DFT results

Within PBE0-D3(BJ)/SMD//B3LYP-D4, Ga–P bond cleavage in Ga(OH)2(H2O)-PH2 (a cluster model of GaP) by OH⁻ in aqueous solution (2 more waters included explicitly, 1 mol dm⁻³ etchant, proceeds by hydrolysis) (remark: this method missed its lab check; the change with temperature is unreliable; the metal has fewer neighbors than in many solids, so may react far more easily than its film; the metal may hold too few waters; ωB97M-V's barriers on metals are below measured ones) is found to have a log10 of the Eyring rate constant per bond (s⁻¹) at 80 °C and 1 M etchant of -1.4.
Within LAK on r2SCAN geometries, an O atom (bonded to 2 In and 1 Ga; to 3 In and 1 Ga without the defect; 3.63 Å from the defect) at an O vacancy holding two H (charge 0; as two H on metals; the missing O was bonded to 3 In and 1 Ga; nearest metals In at 2.2 Å, In at 2.2 Å, In at 2.2 Å, Ga at 2.3 Å and In at 3.1 Å) in amorphous In-Ga-Zn oxide (In:Ga:Zn = 4:1:1) (remark: such values missed their lab check; a learned potential made the glass) is found to have a NQCC C_Q for ¹⁷O of 2.63 MHz.
substitutional N at the O site in amorphous Ga2O3 (mean across sites) was studied in DD-PBE0 (remark: a learned potential made the glass; not checked against measurements, and a related check on crystals missed; a single hole may be bound too weakly), where its effective two-electron correlation energy (U_eff) equals 0.15 eV.
Within rev-vdW-DF2, NH3 on MeCp-covered Ir(111) (MeCp coverage 1.9 nm⁻²) (supercell area of 1.61 nm²) is found to have a Bader net charge Q_ads of 0.18 e, an adsorbate-induced work function change of -0.35 eV and a wavenumber of the stiffest harmonic adsorbate mode of 3432 cm⁻¹.
An O atom (bonded to 3 In and 1 Zn; 3.80 Å from the defect) at interstitial H (charge +1; as a hydroxyl; nearest metals In at 2.4 Å, In at 2.6 Å, In at 2.8 Å, In at 2.9 Å and In at 3.4 Å) in amorphous 3:1:2 indium-gallium-zinc oxide was studied in DFT-r2SCAN (remark: not checked against measurements; a learned potential made the glass; without the cell's charged background, about 0.2 eV higher per unit of positive charge; with the core hole its sign may differ), where its initial-state O 1s core-level binding energy shift relative to the O average in the defect-free film equals 0.02 eV and its ΔEB(O 1s, initial state) with respect to the same site in the defect-free cell equals -0.10 eV.
Within r2SCAN ΔSCF on r2SCAN+rVV10 geometries, a C atom (bonded to 3 C and Ir) of gaseous (1,3-cyclohexadiene)(methylcyclopentadienyl)iridium (Ir(MeCp)(chd)) (isolated molecule) (remark: its lab check passed, but lacked some of these elements) is found to have a C 1s binding energy (referenced to the vacuum level, calibrated to one measured line) of 290.40 eV, a ΔBE(C 1s) vs. gas-phase CH4 (reference C bonded to 4 H) of -0.44 eV, an initial-state contribution to the C 1s core-level shift relative to C bonded to 4 H in gas-phase CH4 of 1.37 eV and a C 1s core-level shift minus its initial-state part, relative to C bonded to 4 H in gas-phase CH4 of -1.81 eV.
Within HISS, N on O's site near the interface of amorphous Al2O3 on amorphous InGaZnO4 (2.5 Å into the amorphous InGaZnO4 from interface 1) (remark: one site in one model; includes a wider rearrangement of the stack; the same calculation in HSE06 missed its lab check) is found to have an Et − Ev (+1/-1), a-InGaZnO4 of 2.46 eV.
Within DFT-r2SCAN, a Ga atom (bonded to 4 O; 3.10 Å from the defect) at an O vacancy (charge +2; the missing O was bonded to 1 In, 1 Ga and 1 Zn; nearest metals Zn at 2.0 Å, Ga at 2.3 Å, In at 2.5 Å, Ga at 3.1 Å and Ga at 3.3 Å) in InGaZnO4 in the amorphous state (remark: not checked against measurements; a learned potential made the glass; without the cell's charged background, about 0.2 eV higher per unit of positive charge; with the core hole its sign may differ) is found to have an initial-state Ga 1s core-level binding energy shift relative to the Ga average in the defect-free film of 0.43 eV and a ΔEB(Ga 1s, initial state) with respect to the same site in the defect-free cell of -0.13 eV.
Within HSE06 ΔSCF on r2SCAN+rVV10 geometries, a surface O atom (bonded to Si, and to Al of the adsorbate; 0.3 Å below the adsorbate-free surface's top heavy atom) beside reacted Al(NEt2)3 (turned into C12H31AlN3 (with H from the slab, on O)) on α-cristobalite SiO2(101) with 4.9 Q³ silanols/nm² (adsorbed at an areal density of 0.61/nm²) (remark: its lab check passed, but had no case like this; other products may be lower) is found to have an O 1s core-electron binding energy (CEBE) from the adsorbate-free substrate's vacuum level on a scale anchored to one measured line of 536.79 eV and an O 1s chemical shift referenced to the substrate's own O 1s line of -1.16 eV.
The reaction B-O + H2O → B-OH + H-O of one molecule with one B-O bond in borophosphosilicate glass (BPSG) with 3 B and 2 P atoms per 14 Si atoms (Si28B6P4O75 cell) (activated complex at one representative 1.35 Å bond, target B linked to 3 O, leaving-group O linked to 1 B and 1 Si at 142° to that bond) was studied in r2SCAN+rVV10 (remark: the glass is a bond-switching model), where its net Bader charge of the boron atom under attack equals 2.44 e, its q_Bader(leaving O) equals -1.53 e, its Bader charge q of the O from the incoming molecule equals -1.40 e and its Bader charge on the transferred H atom equals 0.64 e.
Within r2SCAN+rVV10, hexafluorobutadiene adsorbed on amorphous Al2O3 with 7.2 F per nm² (undissociated, 0.90 molecules/nm²) (remark: one small patch, and a learned potential made the glass; the surface is metastable, as it has a lower form) is found to have a surface deformation energy of 0.17 eV, an adsorbate deformation energy of 0.09 eV, an interaction energy of the deformed adsorbate and surface of -1.22 eV and an Ec^nl contribution to E_ads of -0.38 eV.
Within ωB97M-V//ωB97X-D3(BJ), the gas-phase dissociation Nb(NtBu)(OH) → Nb(NtBu) + OH (remark: not checked against measurements; a ground state's spin is unsure) is found to have a BDE at 0 K of 4.88 eV.
The initial uptake of Mo(CO)6 after the inhibitor pyrrole (100 Pa; a full layer wherever it stays) on bare Mo(110) versus amorphous SiO2 with 4.1 OH per nm² (precursor at 10 Pa) was studied in transition-state theory on optB88-vdW//r2SCAN+rVV10 (no better than guessing on published processes) (remark: r2SCAN+rVV10 missed its lab check on sticking probabilities; first steps on ideal surfaces, not a film's selectivity; one patch of a glass that a learned potential made; the slab has a lower form; this approach missed its lab check on selectivity; uptake on Mo(110) may be too low; uptake on SiO2 is rough), where its log10 of the ratio of the uptake rate on Mo(110) to that on SiO2 at 150 °C equals -3.6, its log10 of the ratio of the uptake rate on Mo(110) to that on SiO2 at 250 °C equals -3.5 and its log10 of the ratio of the uptake rate on Mo(110) to that on SiO2 at 350 °C equals -3.4.
Within r2SCAN + transition-state theory with a kT/h prefactor, a Si dangling bond back-bonded to three Si atoms near the Al2O3/Si(001) interface (0.9 Å into the Si from interface 1, the upper (001) face of Si against Al2O3, total charge 0, reaction: Si-H + HF → Si-F + H2) (remark: one path at one site in one model; the bonds that change differ from those named; not checked against measurements) is found to have an order of magnitude, log10(k/s⁻¹), of the forward rate with zero-point vibrational energy correction at 125 °C of -8.9, an order of magnitude, log10(k/s⁻¹), of the forward rate with zero-point vibrational energy correction at 400 °C of 0.2, a base-10 logarithm of the reverse rate constant (s⁻¹) including zero-point energy at 125 °C of -10.0 and a base-10 logarithm of the reverse rate constant (s⁻¹) including zero-point energy at 400 °C of -0.4.
Within r2SCAN+rVV10, Mo(CO)6 adsorbed on bare W(110) slab (surface cell area 1.13 nm²) (remark: the adsorbed molecule has a nearly broken bond) is found to have a change in the cell's dipole moment on adsorption (positive if its positive end points outward) of -0.14 e Å, a work function change upon adsorption of 0.21 eV, a zero-point correction to the adsorption energy, ΔE_ZPE of -0.10 eV and a ΔS_ads (harmonic, 250 °C, 1 bar) of -229 J/(mol K).
CCC adsorbed on Al/Co-terminated CoAl(110) was studied in optB88-vdW//rev-vdW-DF2 (remark: the same calculation in rev-vdW-DF2 missed its lab check; the program warned about an electronic state), where its formation energy ΔEf with respect to gaseous CH4 and H2 equals 5.05 eV.
Within binary-encounter-Bethe (BEB) theory on Hartree-Fock orbitals with an ωB97M-V threshold, gaseous N2 (name: nitrogen) (remark: not checked against measurements; its ionization threshold is unsure) is found to have an electron-impact TICS at 500 eV of 1.45 Å² and an electron-impact TICS at 1000 eV of 0.901 Å².
Within transition-state theory on ωB97M(2)//PBE0-D3(BJ), the gas-phase reaction Ga(nPr)Cl2 → GaHCl2 + propene (remark: not checked against measurements) is found to have a log10 of the HPL rate constant k∞ in s⁻¹ at 200 °C of -7.5, a log10 of the HPL rate constant k∞ in s⁻¹ at 300 °C of -3.9 and a log10 of the HPL rate constant k∞ in s⁻¹ at 400 °C of -1.4.
Within r2SCAN+rVV10, wurtzite Zn0.67Mg0.33O alloyed with Be at 8.33% of the cation sites (unstressed, disorder represented by a single Zn28Mg16Be4O48 quasirandom cell) is found to have an average Bader charge per Zn atom of 1.27 e, an average Bader charge per Mg atom of 1.73 e, an average Bader charge per Be atom of 1.77 e and an average Bader charge per O atom of -1.47 e.
Sb on Al's site in α-AlF3 (R-3c) was studied in G0W0 from r2SCAN + r2SCAN relaxation energies (remark: the host's gap may be too narrow; not converged with the cell's size; not checked against measurements), where its (1+/0) charge transition level above the VBM equals 5.76 eV and its (0/2-) charge transition level above the VBM equals 11.11 eV.
Within HISS, a Si vacancy with added 2 H near the interface of SiO2 on Si(001) (model 3) (3.4 Å into the Si from interface 1) (remark: one site in one model; one charge is only metastable; the same calculation in HSE06 missed its lab check) is found to have a (-1/-2) charge transition level above the Si VBM of 1.60 eV.
Within B3LYP-D4/C-PCM, the intermediate in the aqueous oxidation of the Si-H bond of SiHF2-H by H2O2 (3 further explicit waters, etchant at 1 mol/L, multistep oxidation; at this point: adduct) is found to have an interatomic distance r(Si-H) for the bond to the departing group of 1.484 Å, an interatomic distance between Si and O in the new bond of 1.845 Å and an angle of the new bond relative to the bond to the leaving group of 82 degrees.
NH2⁻ formation from GeF(NH2)3 by gas-phase DEA with loss of neutral GeF(NH2)2 was studied in r2SCAN-D4//ωB97X-D3(BJ) (remark: not checked against measurements), where its reaction threshold energy from thermochemistry at 0 K equals 2.97 eV.
Mo on B's site in cubic BAs (F-43m) (charge -1, no free-carrier scattering) was studied in r2SCAN + T-matrix and Boltzmann transport (remark: this method missed its lab check on dopants that give free carriers), where its lattice thermal conductivity (LTC) with 1 × 10^17 defects/cm^3 at T = 300 K equals 1410 W/(m K), its phonon thermal conductivity at 300 K and a defect density of 1 × 10¹⁸ cm⁻³ equals 1150 W/(m K), its phonon thermal conductivity at 300 K and a defect density of 1 × 10¹⁹ cm⁻³ equals 489 W/(m K), its lattice heat conductivity for 1 × 10²⁰ defects per cubic centimetre at 300 K equals 129 W/(m K) and its lattice part of the thermal conductivity at 300 K with 1 × 10²¹ defects per cm³ equals 41.8 W/(m K).